1. In5GaAs6 in Pm: LDA As–neighbour distance averaged over the 4 closest atoms 2.585 Å
2. ordered Cs<sub>0.5</sub>Rb<sub>0.5</sub> in P2<sub>1</sub>/m, (010) slab, 8.4 Å slab: PBE WF 0.7 eV
3. Ga<sub>3</sub>AsSb<sub>2</sub> in P3m1, Sn on the Ga site (next to 4 Sb), on 1 of 12 sublattice sites: revPBE+SOC density of states N(E) averaged over approximately E<sub>F</sub> ± 0.4 eV 0.131 states/eV per atom
4. ScNi<sub>2</sub>Si<sub>2</sub> in I4/mmm, Co on the Ni site, 25% Co doping: WC density of states N(E) averaged over approximately E<sub>F</sub> ± 0.4 eV 0.663 states/eV per atom, near-E<sub>F</sub> spin polarization 0.13 %, total magnetic moment per cell 0.844 Bohr magnetons, highest spin moment of any atom 0.498 Bohr magnetons